MACE-MPA-0 (machine-learned potential) predicts that Sn2GeSiO6 [R3] has a G_VRH of 24.70 GPa, a Young's modulus E in the Hill approximation of 63.42 GPa, a second-order elastic constant C11 of 178.1 GPa, a second-order elastic constant C12 of 59.14 GPa, a second-order elastic constant C13 of 13.57 GPa and a second-order elastic constant C33 of 40.04 GPa.